First-principles data

When Fe2Rh3Ge in P-3m1 (on the lattice of Fe2Co3Ge) is calculated with DFT-PBEsol, the N(E) within ~0.4 eV of EF is 0.960 states/eV per atom, the spin polarization ratio near the Fermi energy is -50.93 % and the maximum local spin moment is 2.742 μB.